We ran r²SCAN on r²SCAN+rVV10 geometries on an N atom (bonded to 2 C and Hf, and to Mg of the surface; N-C 1.46 Å, N-Hf 2.15 Å, N-surface Mg 2.29 Å; one of 2 alike) of intact adsorbed Hf(NMe2)4 on clean MgO(100) slab (coverage 0.71 per nm²) and found that its initial-state Bader charge of N (no core hole) is -1.33 e, its N Bader charge (core-hole state, incl. hole charge) is -1.23 e and its ΔN_Bader of the adsorbate (core-hole state minus ground state, overestimates charge transfer) is 0.12.
When a polar Pca2_1 Hf0.5Zr0.5O2(001) slab between two IrAl(110) electrodes held at the same potential (8 cation planes thick, ordered alloy, CsCl-type IrAl strained to fit the film, abrupt single-domain model, polarization counted from cubic fluorite, polarized from bottom to top, with one O vacancy in the outermost layer at the top interface, one per 79 Å², neutral cell, planes counted from the interface that the polarization points away from) is calculated with r²SCAN+rVV10 (remark: not checked against measurements), the defect-induced band-edge shift in cation plane 1 (referenced to EF) is -0.03 eV, the defect-induced band-edge shift in cation plane 2 (referenced to EF) is -0.05 eV, the defect-induced band-edge shift in cation plane 3 (referenced to EF) is -0.07 eV, the defect-induced band-edge shift in cation plane 4 (referenced to EF) is -0.10 eV, the defect-induced band-edge shift in cation plane 5 (referenced to EF) is -0.12 eV and the defect-induced band-edge shift in cation plane 6 (referenced to EF) is -0.16 eV.